PBE+D3(BJ) run on ScB₃N₄ in Imm2 finished: formation energy from the elements = -0.45 eV atom⁻¹
TPSS run on ScAlN₂ in R3̄m finished: me* = 0.36 m_0
revPBE+D3(BJ) run on Sn₂GeSi₃N₈ in Pm (remark: doubtful: it includes the strain energy of another functional's geometry) finished: formation energy from the elements = -0.34 eV atom⁻¹
PET-OMAD-S (machine-learned potential) run on Li2BiSbO6 in R3, +0.8% biaxial strain in the (0001) plane finished: strain energy = 1.201 meV/atom, mean biaxial stress (tension positive) = 2.048 GPa
WC run on PbSnO2, sheet, +4% biaxial strain in its plane finished: calculated band gap Eg = 2.13 eV
PBEsol run on TiO2 in P3221 finished: calculated band gap Eg = 3.43 eV; vs expt.: TiO2 (phase not stated): band gap = 3.0 eV (298 K)
LDA run on MgCuO₂ in P4mm (remark: doubtful: it relaxed to a cell whose proportions differ from the given one's by over 8%) finished: formation energy from the elements = -1.64 eV atom⁻¹
PET-OMat-S (machine-learned potential) run on Ga5AlP6 in Pm, -3% biaxial strain in the (001) plane finished: strain energy = 22.16 meV/atom, mean biaxial stress (tension positive) = -5.943 GPa